DFT results

BaCrS₂ in P4/nmm, #129 by PBE (remark: doubtful) -> average DOS within approximately ±0.2 eV of the Fermi level 0.140 states/eV per atom, spin polarization near the Fermi level 61.50 %
L12 Ag₃Mg by SCAN -> average DOS within approximately ±0.2 eV of the Fermi level 0.283 states/eV per atom, average vF 12.64 10⁵ m/s
Ge₃Sn in P2₁/m, #11, +1.6% equibiaxial strain in (001) by LAK -> average DOS within approximately ±0.2 eV of the Fermi level 0.053 states/eV per atom
inverse perovskite InNSc₃ by LDA -> average DOS within approximately ±0.2 eV of the Fermi level 0.460 states/eV per atom